F6 Mg1 Rb1 Y1 in F-43m | DD-RSH-CAM with spin-orbit coupling | theoretical excess of the least direct gap over the band gap by DD-RSH-CAM: 0.00 eV